Sc4Ni3Al16 (P4/mmm) | DFT (r2SCAN) | number of 3d electrons per scandium atom in filled states: 2.1 | mean energy of the filled scandium 3d states measured from the Fermi level: -2.32 eV | number of 3d electrons per nickel atom in filled states: 8.9 | mean energy of the filled nickel 3d states measured from the Fermi level: -3.00 eV | number of 3p electrons per aluminum atom in filled states: 2.2 | mean energy of the filled aluminum 3p states measured from the Fermi level: -3.87 eV
K5Tl(CO3)Se3 (P-1, #2) | DFT (r2SCAN) | number of 2p electrons per carbon atom in filled states: 1.4 | centre of gravity of the occupied C 2p states with respect to the top of the valence band: -6.28 eV | number of 2p electrons per oxygen atom in filled states: 4.9 | centre of gravity of the occupied O 2p states with respect to the top of the valence band: -3.41 eV | number of 4p electrons per selenium atom in filled states: 4.9 | centre of gravity of the occupied Se 4p states with respect to the top of the valence band: -0.90 eV
VCr2Ga (P42/mmc, #131) | DFT (r2SCAN) | number of 4p electrons per gallium atom in filled states: 2.7 | mean energy of the filled gallium 4p states measured from the Fermi level: -3.16 eV
Yb3Ir3Ga8 (Immm, #71) | DFT (r2SCAN) | number of 5d electrons per ytterbium atom in filled states: 2.0 | mean energy of the filled ytterbium 5d states measured from the Fermi level: -3.73 eV | number of 4f electrons per ytterbium atom in filled states: 13.6 | mean energy of the filled ytterbium 4f states measured from the Fermi level: -0.60 eV | number of 5d electrons per iridium atom in filled states: 8.0 | mean energy of the filled iridium 5d states measured from the Fermi level: -2.82 eV